First-principles data

crystal & symmetry & system & experiment & theory & remark & calculated direct gap E_g,dir [eV] \\
\hline
α-GeTe & R3m & -2% biaxial strain in the (0001) plane & - & DFT (PBEsol) & doubtful: the gap is so narrow that the bands may be crossed or inverted & 0.323 \\
rutile germanium dioxide & P4₂/mnm & under biaxial strain of +1.5% in the (001) plane, other dimensions fixed & unstrained GeO2 (rutile, P42/mnm): band gap 4.68 eV & PBE+D3(BJ) & - & 0.849 \\
antifluorite rubidium selenide & Fm-3m & under biaxial strain of -2.25% in the (001) plane, other dimensions fixed & - & r2SCAN meta-GGA & - & 2.633 \\
half-Heusler LiMgP & F-43m & - & - & DFT (PBEsol) & - & 2.435 \\